First-principles data

spinel Rh2MnO4, -2.4% biaxial strain in the (001) plane by CHGNet 0.3.0 (machine-learned potential) → energy relative to the unstrained cell 2.750 meV/atom, mean in-plane stress, positive in tension -1.823 GPa